First-principles data

We ran DFT-PBE on Bi2FeAlO6 (R3, #146) and found that its calculated widest gap near the Fermi level is 0.933 eV and its calculated gap between filled and empty levels is 0.933 eV.
We ran DFT-PBEsol on a (11-20)-oriented WN surface (P63mc, #186) (film 5.8 angstroms in thickness) and found that its work function is 4.0 eV. In the lab, WN (phase not stated) shows a work function of 5 eV.